Computed values

We ran PBEsol on tetragonal K$_5$AgO$_2$S in P4/mmm and found that its formation energy per atom is -1.02 eV per atom.
We ran HSE06+D3(BJ) on triclinic C$_2$F$_6$O$_3$ in P$\bar{1}$ (at 6 GPa) (remark: without LO-TO splitting) and found that its highest-frequency Γ mode without LO–TO splitting is 1353 cm^-1.
We ran HSE12s on monoclinic AuCu$_2$ in C2/m and found that its calculated energy gap is 0.00 eV.
When tetragonal Mn$_2$P in I4/mcm (+2.4% shear strain between [001] and [110]) is calculated with PBEsol+DMFT, the largest long-lived d-shell local moment in the paramagnetic state is 0.760 μ_B, the maximum instantaneous local moment of a d shell is 2.081 μ_B and the QP mass enhancement is 1.880.
We ran PBEsol on ReVS3Te in P3m1, #156 (remark: doubtful: it includes the strain energy of another functional's geometry) and found that its formation energy per atom is -0.58 eV per atom.
We ran r2SCAN on orthorhombic Ga$_2$TiO$_5$ in Cmcm and found that its formation energy per atom is -2.51 eV per atom.
We ran LDA on monoclinic LiCu$_2$VSe$_2$S$_2$ in P2 and found that its volume per atom is 20.6 Å³ per atom.
When GaAl5Sb6 in Pmm2 is calculated with LDA, the calculated energy gap is 0.95 eV.
When Ga3AlAsBi3 in Pmm2 is calculated with r2SCAN (remark: metallic, and in good metals electrons carry most of the heat; the lattice part leaves out scattering by electrons, so may be too high), the lowest zone-centre optic mode frequency (negative when imaginary) is 36.32 cm^-1, the average lattice thermal conductivity at room temperature is 11.58 W/(m·K) and the average κ$_L$ at room temperature (isotopically pure) is 11.63 W/(m·K).
When tetragonal LaGaSiN in P4/nmm is calculated with HSE06 (remark: without LO-TO splitting), the highest-frequency Γ mode without LO–TO splitting is 832 cm^-1.
When Ga4NP2Sb in P3m1 is calculated with HSE06, the volume per atom is 19.9 Å³ per atom.
We ran LDA on orthorhombic ZrTi$_2$N in Cmmm (remark: without LO-TO splitting) and found that its highest-frequency Γ mode without LO–TO splitting is 667 cm^-1.
When NbCr2C2 in R-3m (+1.5% uniaxial strain along [1-100]) is calculated with r2SCAN (remark: doubtful: the cell may not be fully relaxed), the avg. NN distance r$_{NN}$ is 2.010 Å, the shortest center-to-vertex distance in the Cr coordination polyhedron is 1.954 Å and the longest Cr bond length in the first coordination shell is 1.957 Å.
When orthorhombic LaLu$_3$S$_4$F$_4$ in Imm2 is calculated with LDA, the calculated energy gap is 2.04 eV.
We ran HSE12s on Cr6PdPtN2 in Fm-3m and found that its mean density of states in a window of roughly ±0.2 eV centred on E$_F$ is 0.316 states/eV per atom.
We ran HSE06 on tetragonal ordered HfSb$_{0.5}$As$_{0.5}$Bi in P4mm and found that its volume per atom is 24.8 Å³ per atom.